DFT results

r²SCAN gives Sc in fcc Cu at the Σ = 11 symmetric tilt boundary, GB plane (113), rotation axis [1-10] (Cu-site substitution at the loosest site, GB area per solute 0.85 nm²) (remark: this method missed its lab check) a segregation energy from a substitutional site in bulk Cu (negative if bound) of -0.36 eV.